w-ZnS:Cd with Cd at 4.17% of cation sites, zero stress, single Zn46Cd2S48 SQS, monodomain state by DFT-HSE06 (remark: not checked against measurements) -> piezoelectric constant d33 2.0 pm/V, piezoelectric constant d31 -1.3 pm/V, piezoelectric constant d15 -3.5 pm/V, piezoelectric constant d33,f of a clamped film (along c) 1.20 pm/V
Sc- and Cl-doped o-Hf0.5Zr0.5O2 (Pca2₁), Sc on 6.25% of cation sites and Cl on 3.12% of anion sites, unstressed, one Hf15Zr15Sc2O62Cl2 special quasi-random structure, single-domain, long axis labelled 1, positive 3 along the polarization relative to the fluorite parent phase by r²SCAN+rVV10 (remark: not checked against measurements) -> piezoelectric constant d33 -3.1 pm/V, piezoelectric constant d31 -2.8 pm/V, piezoelectric constant d32 -2.6 pm/V, piezoelectric constant d15 -3.4 pm/V, piezoelectric constant d24 7.0 pm/V, piezoelectric constant d33,f of a clamped film (along c) -4.72 pm/V
Ca/Ta co-substituted Pca2₁ HfO2 (Ca on 3.12% of cation sites, Ta on 6.25% of cation sites), unstressed, one Hf29Ta2CaO64 special quasi-random structure, single-domain, long axis labelled 1, positive 3 along the polarization relative to the fluorite parent phase by DFT (LDA) (remark: not checked against measurements) -> piezoelectric constant d33 -2.5 pm/V, piezoelectric constant d31 -1.6 pm/V, piezoelectric constant d32 -1.8 pm/V, piezoelectric constant d15 -1.5 pm/V, piezoelectric constant d24 7.7 pm/V, piezoelectric constant d33,f of a clamped film (along c) -3.67 pm/V
HfO2 in the polar orthorhombic Pca2_1 structure with N substituted on 3.12% and H on 3.12% of the anion sites, zero external stress, Hf32O60N2H2 periodic cell, one domain, index 1 for the long axis and 3 for the polar axis, pointing along P relative to fluorite by DFT-r2SCAN (remark: not checked against measurements) -> piezoelectric constant d33 -0.8 pm/V, piezoelectric constant d31 -3.3 pm/V, piezoelectric constant d32 -1.8 pm/V, piezoelectric constant d15 -3.2 pm/V, piezoelectric constant d24 6.0 pm/V, piezoelectric constant d33,f of a clamped film (along c) -2.32 pm/V
Sc/Mo co-substituted Pca2₁ Hf0.5Zr0.5O2 (Sc on 12.5% of cation sites, Mo on 6.25% of cation sites), unstressed, one Hf13Zr13Sc4Mo2O64 special quasi-random structure, single-domain, long axis labelled 1, positive 3 along the polarization relative to the fluorite parent phase by DFT-PBEsol (remark: not checked against measurements) -> piezoelectric constant d33 -2.6 pm/V, piezoelectric constant d31 -5.6 pm/V, piezoelectric constant d32 -2.7 pm/V, piezoelectric constant d15 -5.9 pm/V, piezoelectric constant d24 8.7 pm/V, piezoelectric constant d33,f of a clamped film (along c) -4.86 pm/V
La/V co-substituted Pca2₁ ZrO2 (La on 3.12% of cation sites, V on 3.12% of cation sites), unstressed, one Zr30LaVO64 special quasi-random structure, single-domain, long axis labelled 1, positive 3 along the polarization relative to the fluorite parent phase by r²SCAN+rVV10 (remark: not checked against measurements) -> piezoelectric constant d33 -3.1 pm/V, piezoelectric constant d31 -5.7 pm/V, piezoelectric constant d32 -2.8 pm/V, piezoelectric constant d15 -5.6 pm/V, piezoelectric constant d24 10.1 pm/V, piezoelectric constant d33,f of a clamped film (along c) -5.53 pm/V